Sc17RuMo2SbO36 (P1) by r²SCAN => net moment 0.0 μB per atom
Pt11Ge6(110) surface (Imm2) by r²SCAN (remark: perhaps lowered by a distortion) => surface energy 1.2 J/m²